crystal  symmetry  case  method  remark  result  experiment
ferroelectric LiTaO3  R3c, #161  -  r2SCAN+U  -  ρ_calc 7.45 g/cm^3  density = 7450 kg/m³ (single crystal, trigonal 3m)
YCrO4  I41/a, #88  -  derived from the RPA on the spins' coupling (on r2SCAN+U's orbitals)  -  RPA energy of the ferromagnetic state relative to the most stable antiparallel order 8 meV per magnetic atom  -
La3SiO2N3  Fmm2  -  HSE06  -  net magnetic moment μ 0.0 μB/atom  -
MnCo4Pb6 (001) surface  Cm, #8  -  r2SCAN  perhaps lowered by a distortion  surface energy γ 0.3 J/m^2  -
Cd2ZnSe2S  Cmc21  -  derived from G0W0@HSE06  -  G₀W₀ quasiparticle gap opening relative to HSE06 0.45 eV  -
CaMoB3  P21/m  -  r2SCAN  -  atomic volume 12 Å^3/atom  -
ThHg2Sn  Fm-3m  (110) surface  r2SCAN  -  surface energy γ 0.5 J/m^2  -
CuCdAlS3  Cm  -  r2SCAN  -  atomic volume 20 Å^3/atom  -
ordered MgTe0.25Se0.75  R3m, #160  -  r2SCAN+rVV10  -  bulk modulus B 47 GPa  -
Bi8Se3  R-3m  -  HSE06+D3  -  E_f -0.2 eV atom⁻¹  -
ordered BeSe0.5S0.5  R3m, #160  -  r2SCAN  -  net magnetic moment μ 0.0 μB/atom  -
Al2GeSe  I-42d, #122  -  DD-RSH-CAM with spin-orbit coupling  -  calculated band-gap energy 1.9 eV  -
ZnTiNb2O8  P2, #3  -  r2SCAN+rVV10  -  atomic volume 11 Å^3/atom  -
AgZnAl  P3m1, #156  -  r2SCAN  -  shear elastic modulus 21 GPa; E 59 GPa  -
CuInGeSe4  I-4  -  DD-r2SCANH with spin-orbit coupling  -  calculated band-gap energy 1.7 eV  CuInGeSe4 (tetragonal): band gap = 1.26 eV
CdAl4As4S  R3m, #160  -  r2SCAN+rVV10  -  shear elastic modulus 37 GPa; E 96 GPa  -
ordered Sn0.5Ge0.5O2  Cmmm, #65  -  G0W0@r2SCAN, before the exciton  -  calculated G0W0 band gap without excitonic effects 3.50 eV  -
defect chalcopyrite HgGa2Se4 (102) surface  -  -  r2SCAN+rVV10  -  surface energy γ 0.6 J/m^2  -
Li2SrSiSe4 (100) surface  I-42m, #121  -  r2SCAN  -  ionization energy 6.3 eV  -
ZrMnSi2 (101) surface  Immm, #71  -  r2SCAN  -  surface energy γ 2.0 J/m^2  -
BaAl4S7  Pmn21, #31  -  r2SCAN  -  net magnetic moment μ 0.0 μB/atom  -
Ga2Al4O9  C2/m, #12  -  r2SCAN  -  shear elastic modulus 101 GPa; E 259 GPa  -
PbNb6S8  P-3, #147  -  r2SCAN  -  net magnetic moment μ 0.0 μB/atom  -
Cu2MgSiSeS3  Cm, #8  -  HSEsol  -  calculated band-gap energy 2.7 eV  -